Within DFT-HSE06, cubic Cr₇Ge in Pm-3 (-1% biaxial strain in the (111) plane) is found to have a DOS near EF (about ±0.2 eV) of 0.444 states/eV per atom, a strain energy Es of 2.338 meV atom⁻¹ and an average in-plane stress (tensile positive) of -3.298 GPa.

orthorhombic WMoRuCo in Pmm2 was studied in DFT-PBEsol, where its DOS near EF (about ±0.2 eV) equals 1.047 states/eV per atom and its average vF equals 3.533 10⁵ m/s.

Within WC, NiAu in Pm-3m is found to have a DOS near EF (about ±0.2 eV) of 1.402 states/eV per atom and an average vF of 2.265 10⁵ m/s.

trigonal FeCoGa in P3m1 (on the lattice of FeCoAl) was studied in DFT-PBEsol, where its DOS near EF (about ±0.2 eV) equals 0.621 states/eV per atom, its degree of spin polarisation around EF equals -16.52 %, its largest local spin magnetic moment μ_spin equals 2.547 μ_B, its magnetocrystalline anisotropy energy (MAE, easy axis positive) equals 0.007 meV atom⁻¹, its magneto-crystalline anisotropy energy (MAE) per volume (positive values favour an easy axis) equals 0.106 MJ/m³ and its orbital moment of the most magnetic element equals 0.027 μ_B.

tetragonal Sc₂ZrPd in P4/mmm (+1% biaxial strain in the (001) plane) was studied in TASK (remark: doubtful: the average over energy may be far from the value at the Fermi level itself, and can even change the other way), where its DOS near EF (about ±0.2 eV) equals 0.990 states/eV per atom.

orthorhombic Cr₅Fe in Cmmm was studied in DFT (LDA), where its DOS near EF (about ±0.2 eV) equals 1.019 states/eV per atom, its degree of spin polarisation around EF equals 25.30 % and its largest local spin magnetic moment μ_spin equals 1.873 μ_B.

cubic BaCrSe₃ in Pm-3m was studied in DFT-r2SCAN (remark: not the ground state), where its DOS near EF (about ±0.2 eV) equals 0.666 states/eV per atom, its degree of spin polarisation around EF equals 33.54 %, its GH equals 20.25 GPa, its aggregate Young's modulus Y (VRH) equals 54.47 GPa, its elastic tensor component C11 equals 97.42 GPa and its elastic tensor component C12 equals 39.00 GPa.

Within optB88-vdW, orthorhombic zirconium triselenide (ZrSe₃) in Cmcm (-3% biaxial strain in the (010) plane) is found to have a DOS near EF (about ±0.2 eV) of 0.088 states/eV per atom.

ZnSnBi2 in I-42d was studied in DFT-r2SCAN, where its DOS near EF (about ±0.2 eV) equals 0.056 states/eV per atom.

Within DFT-HSE06, Nb5Ni2 in I4/mmm (at 16 GPa) is found to have a DOS near EF (about ±0.2 eV) of 0.724 states/eV per atom.

cubic Mg₃CuN in Pm-3m was studied in WC, where its DOS near EF (about ±0.2 eV) equals 0.286 states/eV per atom.

Within DFT (LDA), tetragonal Fe₄Al in I4/m is found to have a DOS near EF (about ±0.2 eV) of 1.342 states/eV per atom, a degree of spin polarisation around EF of -2.28 % and a largest local spin magnetic moment μ_spin of 1.862 μ_B.

rhombohedral CaPdInGe in R3m was studied in DFT-PBEsol, where its DOS near EF (about ±0.2 eV) equals 0.432 states/eV per atom and its average vF equals 6.297 10⁵ m/s.

rhombohedral Ti₃NiS₆ in R-3 was studied in vdW-DF3-opt1, where its DOS near EF (about ±0.2 eV) equals 0.375 states/eV per atom.

rhombohedral Ti₃FeTe₆ in R-3 was studied in r²SCAN+rVV10, where its DOS near EF (about ±0.2 eV) equals 0.624 states/eV per atom.

full-Heusler ZrCo₂Ga (-1% biaxial strain in the (001) plane) was studied in rMS-RPBEl, where its DOS near EF (about ±0.2 eV) equals 0.358 states/eV per atom, its average vF equals 3.694 10⁵ m/s, its degree of spin polarisation around EF equals 90.93 %, its largest local spin magnetic moment μ_spin equals 0.709 μ_B, its strain energy Es equals 2.367 meV atom⁻¹ and its average in-plane stress (tensile positive) equals -2.533 GPa.

Within DFT-r2SCAN, orthorhombic RhCu₅ in Amm2 is found to have a DOS near EF (about ±0.2 eV) of 0.579 states/eV per atom and a ΔE relative to C2/m of 23.46 meV atom⁻¹.

Within DFT-PBEsol, orthorhombic Hf₂SiGe in Pmmm is found to have a DOS near EF (about ±0.2 eV) of 0.444 states/eV per atom and an average vF of 4.658 10⁵ m/s.

monoclinic Ba₂LaRhO₆ in C2/m was studied in BEEF-vdW, where its DOS near EF (about ±0.2 eV) equals 0.416 states/eV per atom, its degree of spin polarisation around EF equals -98.17 % and its largest local spin magnetic moment μ_spin equals 1.100 μ_B.

Within DFT (LDA), Ag8Pb in I4/mmm (remark: doubtful) is found to have a DOS near EF (about ±0.2 eV) of 0.224 states/eV per atom.

Within DFT-HSE06, orthorhombic La₂Sc₂HfZrPt₄ in C222 (+4.5% shear strain between [100] and [001]) is found to have a DOS near EF (about ±0.2 eV) of 0.690 states/eV per atom, a strain energy Es of 7.884 meV atom⁻¹ and a shear stress σs of 2.384 GPa.

tetragonal Rh₈Co in I4/mmm (at 4 GPa) was studied in DFT-PBEsol, where its DOS near EF (about ±0.2 eV) equals 1.401 states/eV per atom and its degree of spin polarisation around EF equals 5.48 %.

Within DFT-PBEsol, Fe5Co2Pt in I-4m2 (remark: doubtful: the cells may differ in a second way, such as a distortion that only some of them made, so their differences needn't come from the stated change) is found to have a DOS near EF (about ±0.2 eV) of 0.906 states/eV per atom, a degree of spin polarisation around EF of -54.69 % and a largest local spin magnetic moment μ_spin of 2.698 μ_B.

Within DFT-r2SCAN, La4PtSe3 in Cmmm (-1% uniaxial strain along [010]) is found to have a DOS near EF (about ±0.2 eV) of 0.704 states/eV per atom, a strain energy Es of 0.977 meV atom⁻¹ and a uniaxial normal stress (compression negative) of -1.057 GPa.